Computed values

compound	symmetry	case	functional	remark	result
Ni2Al3	P-3m1	Hf on Ni's site, rich limits set by the pure elements or spontaneous vacancies, ignoring other compounds	r2SCAN	not checked against measurements; may not be converged with the cell's size	solution energy (Ni-rich, Hf from bulk Hf) 4.09 eV; solution energy (Al-rich, Hf from bulk Hf) 2.49 eV
a-InZnO (In:Zn = 5:1)	-	O atom (bonded to 2 In and 2 Zn; to 3 In and 1 Zn without the defect; 3.65 Å from the defect) at interstitial H (charge -1; as a hydroxyl; nearest metals In at 2.6 Å, In at 2.7 Å, In at 2.7 Å, In at 3.0 Å and In at 3.1 Å)	r2SCAN	not checked against measurements; a learned potential made the glass; it may ionize in a larger cell; metals trap two of the electrons, and in HSE06 such forms are almost never as stable as charge +1; includes a lasting rearrangement of the glass; without the cell's charged background, about 0.2 eV higher per unit of positive charge; with the core hole its sign may differ	initial-state O 1s binding-energy shift (relative to its element's mean in the defect-free film) -0.46 eV; initial-state O 1s binding-energy shift (relative to the same atom without the defect) -0.31 eV
a-InGaZnO (In:Ga:Zn = 2:3:1)	-	In atom (with a share of the trapped electrons; neighbours O at 2.08, 2.11 and 2.18 Å; nearest metal Ga at 2.71 Å; 1.66 Å from the defect) at an O vacancy (charge 0; the missing O was bonded to 2 In and 1 Ga; nearest metals Ga at 1.5 Å, In at 1.7 Å, In at 2.5 Å, Ga at 2.8 Å and Zn at 3.1 Å)	LAK on r2SCAN geometries	such values missed their lab check, which had only other elements; a learned potential made the glass	quadrupole coupling C_Q of ¹¹⁵In -390 MHz; field-gradient asymmetry η 0.33
substitutional N on the O site in amorphous In-Zn-O (In:Zn = 1:5)	-	avg. of 3 sites, 2 In + 2 Zn around the substituted O position	HSE06	a learned potential made the glass; not checked against measurements, and a related check on crystals missed; a single hole may be bound too weakly	transition level below conduction band (+1/0) 0.43 eV
diamond-cubic Ge	Fd-3m	Pd on Ge's site, at the measured lattice, charge 0, atom: Ge with 1 Pd at 2.38 Å and 3 Ge at 2.40 to 2.46 Å, 2.4 Å from the defect	r2SCAN ΔSCF	such values missed their lab check; the ground state's spin is unsure; one k-point can split like atoms by about 0.3 eV	core-level Ge 2p binding-energy shift (relative to the perfect crystal) -0.70 eV; initial-state part of the Ge 2p shift (relative to the perfect crystal) -0.61 eV; final-state (screening) part of the Ge 2p shift (relative to the perfect crystal) -0.09 eV
dissociation of adsorbed MoO2F2 into adsorbed MoOF2 and O on Al-precovered Mo(110) (14.3 Al atoms per nm²)	-	cell cross-section 1.12 nm^2	harmonic transition-state theory on optB88-vdW//rev-vdW-DF2	the same calculation in rev-vdW-DF2 missed its lab check on clean surfaces' barriers; an adsorbed state may be short-lived; it may split as it lands; may be too fast, as any rise to the separated fragments isn't counted	log10 of the forward rate constant in s⁻¹ (200 °C) 8.4; log10 of the forward rate constant in s⁻¹ (300 °C) 9.2; log10 of the forward rate constant in s⁻¹ (400 °C) 9.7
lone Ta atom on unsupported monolayer 1H-MoS2 with one S vacancy on the upper face, under 4% in-plane biaxial tension	-	relaxed adsorption configuration, approached from below	r2SCAN+rVV10	this method missed its lab check	height above the sheet's mid-plane -1.75 Å
entrance-channel complex of the gas-phase IrHF5 + BH3 → IrH2F4 + BH2F exchange reaction	-	quartet spin state	ωB97X-D3(BJ)	-	entropy at 298 K and 1 bar relative to the separated reactants -138.7 J/(mol K); F-H distance (additional bond between the two reactants) 1.20 Å; F-H Mayer bond order (additional bond between the two reactants) 0.44; total Hirshfeld charge on the first reactant's atoms -0.01 e; net spin population on the first reactant's atoms 2.27
amorphous In-Ga-Zn oxide (In:Ga:Zn = 1:1:2)	-	O atom (bonded to 1 In, 1 Ga and 2 Zn; to 1 In, 1 Ga and 1 Zn without the defect; 3.77 Å from the defect) at interstitial H (charge -1; as a hydroxyl; nearest metals Zn at 2.5 Å, Zn at 2.6 Å, Zn at 2.6 Å, Zn at 2.6 Å and In at 2.7 Å)	r2SCAN	such values missed their lab check; a learned potential made the glass; it may ionize in a larger cell; metals trap two of the electrons, and in HSE06 such forms are almost never as stable as charge +1; includes a lasting rearrangement of the glass; the sign means little, as η is near 1	quadrupole coupling C_Q of ¹⁷O -2.31 MHz; field-gradient asymmetry η 0.91
exit-channel complex of the gas-phase Ta(CH3O)5 + Al(CH3)3 → Ta(CH3O)4(CH3) + Al(CH3O)(CH3)2 ligand exchange	-	multiplicity: singlet	r2SCAN-D4//ωB97X-D3(BJ)	not checked against measurements	enthalpy at 298 K relative to the separated reactants -181.6 kJ/mol
a-InGaZnO (In:Ga:Zn = 1:2:1)	-	O atom (bonded to 1 In and 2 Ga; to 3 Ga without the defect; 3.01 Å from the defect) at an O vacancy holding one H (charge +1; as H on metal; the missing O was bonded to 1 In and 2 Ga; nearest metals Ga at 1.8 Å, Ga at 2.2 Å, In at 3.3 Å, In at 3.4 Å and Ga at 3.5 Å)	HSE06 on r2SCAN geometries	such values missed their lab check; a learned potential made the glass	quadrupole coupling C_Q of ¹⁷O 3.85 MHz
the reaction BH3* → BH2* + H* on Ru(10-15) precovered with 2.4 Me-amd per nm²	-	1.69 nm² cell, Me-amd: N,N'-dimethylacetamidinate	harmonic transition-state theory on RPBE//rev-vdW-DF2	any barrier to entering the layer is left out	log10 of the reaction probability per collision from the gas (300 °C, if the layer doesn't block it) 0.0
a-SiOₓ with x = 1.75 and one extra Ga atom	-	q = +1, E_F = E_g/2 above the VBM, average of the lowest-energy sites of all cells	r2SCAN+rVV10 on r2SCAN geometries	not checked against measurements; the glass is a bond-switching model	solution energy (against bulk Ga) 1.65 eV; solution energy (against a free Ga atom) -1.38 eV
SiBr3N(CH3)2* → SiBr2N(CH3)2* + Br* elementary reaction on Si-terminated ZrSi2 ((021) facet, axes c < a < b)	-	-	rev-vdW-DF2	not checked against measurements	reaction energy (each species adsorbed separately) -1.59 eV
HfO2	Pca21	C on O's site, on the O site with 4 Hf neighbours at a mean 2.18 Å, net spin 0 μB at charge +4 and 1 μB at charge +3, in a metastable form at charge +3	HSE06	it has rearranged away from the named sites; from an extrapolated curve; such barriers missed their lab check, and real ones can be far lower	classical capture barrier from the configuration-coordinate curves (electron capture at charge +4) 0.04 eV; Marcus capture barrier (electron capture at charge +4) 0.02 eV; Marcus capture barrier (hole capture at charge +3) 1.69 eV
a-GaZnO (Ga:Zn = 5:1)	-	Ga atom (bonded to 4 O; 2.82 Å from the defect) at interstitial H (charge -1; as H on metal; nearest metals Ga at 1.5 Å, Zn at 2.1 Å, Ga at 2.5 Å, Ga at 2.8 Å and Ga at 2.9 Å)	r2SCAN	not checked against measurements; a learned potential made the glass; usually not the lowest form at this charge; without the cell's charged background, about 0.2 eV higher per unit of positive charge; with the core hole its sign may differ	initial-state Ga 1s binding-energy shift (relative to its element's mean in the defect-free film) -0.34 eV; initial-state Ga 1s binding-energy shift (relative to the same atom without the defect) 0.10 eV
nickel disilicide	Fm-3m, no. 225	Os-for-Ni substitution	PBEsol on r2SCAN geometries	not checked against measurements	solution energy (against bulk Os and bulk Ni) 0.02 eV
α-cristobalite SiO2(101) at a hydroxyl coverage of 4.9 nm⁻² (one OH per silanol Si)	-	reaction O-BH2* + NH3 → O-BH(NH2)* + H2 (co-reactant's ligand exchange; following O-H* + BH3 → O-BH2* + H2; the grafted B is bonded to one O of the surface), slab area 1.63 nm² per cell	transition-state theory on r2SCAN+rVV10	this method missed its lab check on barriers	log10 of the rate of crossing the barrier in s⁻¹ (from the gas at 1 Torr, per free site, 300 °C) 2.8; log10 of the rate of crossing the barrier in s⁻¹ (from the gas at 1 Torr, per free site, 400 °C) 2.5; log10 of the rate constant of crossing the barrier in s⁻¹ (from the adsorbed state, 100 °C) 0.0; log10 of the rate constant of crossing the barrier in s⁻¹ (from the adsorbed state, 200 °C) 2.6; log10 of the rate constant of crossing the barrier in s⁻¹ (from the adsorbed state, 300 °C) 4.3; log10 of the rate constant of crossing the barrier in s⁻¹ (from the adsorbed state, 400 °C) 5.4
SiO2 on (110) silicon	-	Si dangling bond (backed by three Si, a centre of the Pb family) near the interface, 0.9 Å into the Si from interface 1, total charge 0, reaction: Si• + HF → Si-F + H	r2SCAN+rVV10	one path at one site in one model; not checked against measurements	reaction energy from separated reactants to separated products 0.18 eV
amorphous In-Ga oxide (In:Ga = 1:5)	-	Ga atom (bonded to 4 O; 3.47 Å from the defect) at interstitial H (charge -1; as H on metal; nearest metals Ga at 1.6 Å, Ga at 2.9 Å, In at 3.4 Å, In at 3.4 Å and Ga at 3.5 Å)	HSE06 on r2SCAN geometries	such values missed their lab check; a learned potential made the glass; usually not the lowest form at this charge	quadrupole coupling C_Q of ⁷¹Ga -16.9 MHz
Rh_1 on bare monoclinic WO3(001)	-	no chemical reaction with the support	rev-vdW-DF2	the same calculation in r2SCAN+rVV10 missed its lab check	binding energy against the free atom (positive if bound) 3.38 eV
β-Si3N4(0001) slab capped with 6.0 NH2/nm² and 6.0 NH/nm²	-	etch step (*N)SiF3 + FNO(g) → *N(NO) + SiF4(g) (FNO breaking the last Si-N back bond; once the site has reacted with 2 HF), supercell cross-section 1.50 nm²	transition-state theory on RPBE//r2SCAN+rVV10	r2SCAN+rVV10 missed its lab check on barriers; a lower path may exist	log10 of the rate of crossing the barrier in s⁻¹ (from the gas at 1 Torr, per free site, 25 °C) -15.1; log10 of the rate of crossing the barrier in s⁻¹ (from the gas at 1 Torr, per free site, 250 °C) -8.4; log10 of the rate of crossing the barrier in s⁻¹ (from the gas at 1 Torr, per free site, 600 °C) -4.6
the reaction cyclo[CH2CH2CH2CH2CH2]* → cyclo[CH2CH2CH2CH2CH]* + H* on Al/Ru-terminated RuAl(110)	-	-	harmonic transition-state theory on r2SCAN+rVV10//rev-vdW-DF2	the same calculation in rev-vdW-DF2 missed its lab check on barriers; the slab's lower magnetic state isn't used	log10 of the forward rate constant in s⁻¹ (200 °C) 6.7; log10 of the forward rate constant in s⁻¹ (300 °C) 7.8; log10 of the forward rate constant in s⁻¹ (400 °C) 8.5; log10 of the backward rate constant in s⁻¹ (300 °C, per site at unit coverages) 3.9; log10 of the reaction probability per collision from the gas (300 °C) -1.6
magnesium aluminum oxide(111) surface	Fd-3m, no. 227	spinel structure, 18.7 Å slab, relaxed in the 1×1 cell, a corrugated cut whose sides interlock by 0.65 Å, with Mg outermost on one side and O on the other, on the side cut with Mg outermost, for the O atom 0.99 Å below the outermost atom	r2SCAN	may depend on the slab's thickness	outward displacement from the bulk site (the lower of its 2 distinct values) -0.10 Å; outward displacement from the bulk site (the higher of its 2 distinct values) 0.02 Å; lateral displacement from the bulk site (the lower of its 2 distinct values) 0.06 Å; lateral displacement from the bulk site (the higher of its 2 distinct values) 0.23 Å; Bader charge (the lower of its 2 distinct values) -1.70 e; Bader charge (the higher of its 2 distinct values) -1.67 e